First-principles data

Compound & Space group & Case & Method & Remark & Magnetization M [μ_B/atom] & experiment \\
\hline
CoRh$_2$W & Ama2 & - & DFT-PBEsol & - & 0.15 & - \\
VCa$_2$O$_3$ & P-3m1 & - & DFT-HSE06 & not the ground state & 0.50 & - \\
PbCo$_3$Ca$_2$ & R-3m & - & DFT-r2SCAN & - & 0.71 & - \\
full-Heusler Ru$_2$VSi & - & - & DFT-r2SCAN & not the ground state & 0.25 & - \\
Mn2CoNiSi2 & Pmc21 & 1 + 1 superlattice & DFT (LDA) & - & 0.98 & - \\
Fe2PtPdSi2 & P4mm & - & rSCAN & - & 0.65 & - \\
LaCmCl$_6$ & P-6 & - & PBE0-1/3 & - & 0.88 & - \\
Ru$_2$Mn$_2$ScLuSi$_2$Ge$_2$ & P2 & (2+2) SL & DFT-PBEsol & - & 0.53 & - \\
Ni$_3$Mo & P4/mmm & - & DFT-PBEsol & doubtful & 0.11 & - \\
CoNi & P4/nmm & 2 + 2 superlattice & DFT-PBEsol & - & 1.10 & CoNi (Fm-3m): saturation moment per atom = 1.2 μB (extrapolated to 0 K and infinite field, magnetic induction) \\
SnNi$_2$Co$_2$U & P-4m2 & (2+2) SL & DFT-PBEsol & - & 0.03 & - \\
Mn2Fe4SiGe & P4/mmm & 1 + 1 superlattice & DFT-PBEsol & - & 1.43 & - \\